DFT results

1. SnYbLi (P-6m2), no spin: r2SCAN bulk modulus 41 GPa
2. VBr3 (P6_3/mcm), double counting: following, kelvin: 600: PBEsol+DMFT at 600 K, paramagnetic paramagnet's largest lasting local moment along one axis by DMFT 2.0 μB
3. GdHTe (P-6m2): r2SCAN density 7.86 g/cm³, energy above competing phases -112 meV/atom, cohesive energy 4.21 eV/atom
4. HfUO4 (R-3m): r²SCAN+U formation energy -3.69 eV per atom